crystal; system; functional; remark; net Bader charge per area of the lower V [e/nm²]; net Bader charge per area of the upper W [e/nm²]
bcc W(110) stacked on bcc V(110); listed from the bottom up, matched at 9:8 surface cells, strained by up to 0.1%, each crystal's close-packed rows turned from the last one's by 19°; DFT (r2SCAN); an idealized interface; 4.7; -4.7